Computed values

According to HISS, an As dangling bond backed by one each of Al, Ga and In, with an S atom added, near the interface of Al₂O₃ on As-terminated In₀.₅Ga₀.₅As(001) (0.8 Å into the In0.5Ga0.5As from interface 2, the lower As-terminated (001) face of In0.5Ga0.5As against Al2O3) (remark: one site in one model; the defect moves or rebonds away from this site; the site was built around H, so may be tight; a lower structure may be missing; the passivant also bonds to other atoms; not checked against measurements) has a binding energy (positive if bound) relative to a free S atom (charge +1 before and after) of 2.68 eV and a binding energy (positive if bound) relative to a free S atom (Fermi level at the VBM of In0.5Ga0.5As) of 2.84 eV.